{"compound": "the gas-phase dissociation TeF5⁻ → TeF4 + F⁻", "method": "ωB97M-V//ωB97X-D3(BJ)", "remark": "not checked against measurements", "0 K dissociation energy [eV]": 3.61}
{"compound": "amorphous 1:4:1 indium-gallium-zinc oxide", "system": "O vacancy holding one H (charge 0; as H on metal; the missing O was bonded to 3 Ga; nearest metals Ga at 1.8 Å, Ga at 2.0 Å, Ga at 2.3 Å, In at 2.9 Å and Zn at 3.1 Å)", "method": "r²SCAN", "remark": "not checked against measurements; a learned potential made the glass; the structure isn't a minimum in HSE06; this form is never the stable one in HSE06", "standard deviation of the complete electron paramagnetic resonance line shape from hyperfine coupling to indium, gallium and hydrogen nuclei [mT]": 515.1, "rms EPR linewidth ΔB_rms (whole pattern, In, Ga and H hyperfine structure, top-contributing nucleus left out) [mT]": 13.7, "spin PR (fraction of the ~170-atom supercell)": 0.039}
{"compound": "glassy Al₂SiO₅", "system": "one H2O molecule, diffusion bottleneck in a single cell, its center 1.8 Å from the closest atom of the guest-free glass, closest contact d(H–O) = 1.56 Å", "method": "r2SCAN on r2SCAN+rVV10 geometries", "remark": "not checked against measurements; a learned potential made the glass; bonds of the glass change; for the intact gas, which may also react with the glass", "ETS − E_gas for permeation (TS: highest point of the easiest path through the glass, gas: free-gas reference state) [eV]": 0.96, "diffusion barrier (highest point on the lowest-barrier path through the glass, relative to the lowest-energy site) [eV]": 2.46}
{"compound": "Si(001)/Si₄O₅N₂ interface", "system": "Si dangling bond (backed by three Si, a centre of the Pb family) near the interface, 0.9 Å into the Si from interface 1, total charge 0, reaction: Si• + HF → Si-F + H", "method": "HISS", "remark": "one path at one site in one model; a route with other bond changes is lower; the released atom ends up bonded, not free; an end point may not be fully relaxed; more than one step, with one saddle converged; not checked against measurements", "barrier height for the reverse reaction [eV]": 1.46}
{"compound": "amorphous In-Ga-Zn oxide (In:Ga:Zn = 3:1:2)", "system": "O atom (bonded to 2 In and 2 Zn at 1.95 to 2.21 Å), defect-free, quenched sample 3", "method": "LAK on r2SCAN geometries", "remark": "such values missed their lab check; a learned potential made the glass", "electric quadrupole coupling constant C_Q of the O-17 nucleus [MHz]": 0.71}
{"compound": "nickel monoaluminide", "space_group": "Pm-3m, no. 221", "system": "step along [011] on the Al-terminated (100) surface, unreconstructed single-layer step, from vicinal (3 -1 1) with terrace width 6.1 Å, most stable edge termination in PBEsol at midpoint chemical potentials, its lowest-coordinated atom being 7-fold coordinated Al, deficient by 1 Al per period relative to the bulk and terraces", "method": "r2SCAN+rVV10 on rescaled PBEsol geometries", "remark": "this method missed its lab check", "step energy per repeat unit at the midpoint of the pure-element chemical potential limits [meV]": 505, "step formation energy β per unit length (chemical potentials halfway between the elemental limits) [meV/Å]": 125.1, "E_step per period (Ni-rich, μ_Ni = μ of pure Ni) [meV]": -183, "E_step per period (Al-rich, μ_Al = μ of pure Al) [meV]": 1194}
{"compound": "2H-MoTe2 (P63/mmc) with Ta on 12.5% of the Mo sites (1.6×10²¹ cm⁻³)", "system": "bulk layered crystal, periodic array of neutral dopants, at the undoped r2SCAN+rVV10 lattice, no spin-orbit coupling", "method": "LAK on r2SCAN+rVV10 geometries", "remark": "not checked against measurements", "Ta share of the CB edge [%]": 2.8, "Ec(minority spin) − Ec(majority spin) [eV]": 0.018}
{"compound": "amorphous 10:1:1 indium-gallium-zinc oxide", "system": "H atom (of a hydroxyl; nearest O at 0.992 and 1.69 Å; its O has In at 2.12 Å (which has 6 O), In at 2.12 Å (5 O)) at interstitial H (charge -1; as a hydroxyl; nearest metals In at 2.6 Å, In at 2.6 Å, In at 2.6 Å, In at 2.7 Å and In at 3.4 Å)", "method": "HSE06 on r2SCAN geometries", "remark": "such values missed their lab check, which had only other elements; a learned potential made the glass; it may ionize in a larger cell; metals trap two of the electrons, and in HSE06 such forms are almost never as stable as charge +1", "²H quadrupole coupling C_Q (eQV_zz/h) [MHz]": 0.210, "EFG asymmetry parameter η": 0.10}
{"compound": "HBr-adsorbed AlN(10-10) (surface density 9.7 HBr nm⁻², no preadsorbed species)", "system": "surface unit cell of 0.93 nm²", "method": "r2SCAN+rVV10", "remark": "a rebuilt layer, which a real surface needn't reach", "vacuum level shift relative to the unmodified surface, referenced to the electrostatic potential deep in the slab [eV]": 2.79}
{"compound": "layered hexagonal (held flat) Ga0.75Sc0.25N with Lu on 12.5% of the cation sites", "system": "stress-free, one quasi-random Ga30Sc12Lu6N48 cell", "method": "r²SCAN", "remark": "not checked against measurements", "cell parameter a [Å]": 3.490, "cell length c [Å]": 4.623}
{"compound": "layered hexagonal (held flat) GaN with Yb on 16.7% of the cation sites", "system": "stress-free, one quasi-random Ga40Yb8N48 cell", "method": "LDA", "remark": "not checked against measurements", "cell parameter a [Å]": 3.386, "cell length c [Å]": 4.643}
{"compound": "solid Sn(C8H21N2Si2)2 (C8H21N2Si2 has SMILES CC(=N[Si](C)(C)C)[N-][Si](C)(C)C)", "system": "molecular crystal, space group Pbcn, 4 formula units per primitive cell", "method": "r2SCAN+rVV10//rev-vdW-DF2", "remark": "the same calculation in rev-vdW-DF2 missed its lab check on differences between like compounds", "electronic sublimation energy (no vibrational corrections) [kJ/mol]": 138.5, "latent heat of sublimation at 298 K, estimated by subtracting 2RT from the static energy [kJ/mol]": 133.6}
{"compound": "bare W(110) surface", "system": "reaction SiMe3Cl → SiMe3* + Cl* (SiMe3Cl = chlorotrimethylsilane), cell footprint 1.13 nm², gas pressure set to 10 Pa", "method": "transition-state theory on r2SCAN+rVV10", "remark": "this method missed its lab check on sticking probabilities", "log10 of net reaction events per site per second at 150 °C, disregarding competing reactions": 3.3, "log10 of net reaction events per site per second at 250 °C, disregarding competing reactions": 2.7, "log10 of net reaction events per site per second at 350 °C, disregarding competing reactions": 2.3, "log10 of net reaction events per site per second at 450 °C, disregarding competing reactions": 2.1}
{"compound": "amorphous gallium-zinc oxide (1:5 Ga:Zn)", "system": "O atom (neighbours Zn at 1.95 Å (which has 3 O), Zn at 1.96 Å (4 O), Zn at 2.10 Å (4 O), Zn at 2.17 Å (5 O); 2.36 Å from the defect) at an O vacancy (charge +1; the missing O was bonded to 1 Ga and 2 Zn; nearest metals Zn at 1.5 Å, Zn at 1.8 Å, Ga at 2.9 Å, Zn at 3.0 Å and Zn at 3.5 Å)", "method": "r²SCAN", "remark": "not checked against measurements; a learned potential made the glass; it may ionize in a larger cell; this form is never the stable one in HSE06", "¹⁷O a_iso [MHz]": -65.4, "principal ¹⁷O HFCC (smallest in magnitude) [MHz]": -54.6, "principal ¹⁷O hyperfine coupling constant of intermediate magnitude [MHz]": -54.8, "oxygen-17 principal hyperfine parameter A of largest magnitude [MHz]": -86.8}
{"compound": "vacancy on an inner site of S in free-standing monolayer TiS3", "method": "HSE06", "favoured charge state q for EF in the middle of the gap [e]": 1, "highest accessible stable charge state q [e]": 1, "most negative thermodynamically stable charge [e]": 0.00}
{"compound": "non-crystalline Al₂O₃ carrying 7.2 fluorine atoms per nm² of surface", "system": "F atom (bonded to Al of the surface) of intact adsorbed NF3, adsorbed at an areal density of 0.90/nm²", "method": "PBEsol ΔSCF on r2SCAN+rVV10 geometries", "remark": "not checked against measurements; one small patch, and a learned potential made the glass; the surface is metastable, as it has a lower form; partly dissociated, with a bond stretched by over 18%; at best metastable, as a reacted form is lower; less sure, as electrons probably drifted into a level that the hole pulls down", "F 1s core-level shift with respect to N-bound F in gaseous NF₃ [eV]": -2.14}